Computed values

compound; case; functional; remark; E_ads for reactive adsorption from the gas phase (negative if exothermic) [eV]
Hf(NMe2)4 adsorbed on hydroxylated monoclinic HfO2(-111), with 2.3 terminal OH and 2.3 bridging OH per nm²; coverage 0.76 per nm², reacted: split into HfC6H18N3 (on Hf and O) and C2H7N (with H from the surface, unbound), 1 Hf-N bond opened; rev-vdW-DF2//r²SCAN+rVV10; "not checked against measurements; other products may be lower"; -3.38
clean beta-phase Si₃N₄(0001) substrate after H₂S adsorption; coverage 0.67 per nm², reacted: split into SH (on Si) and H (on N), 1 S-H bond opened; HSE06-D3//r²SCAN+rVV10; "not checked against measurements; the surface is metastable, as it has a lower form; other products may be lower"; -3.50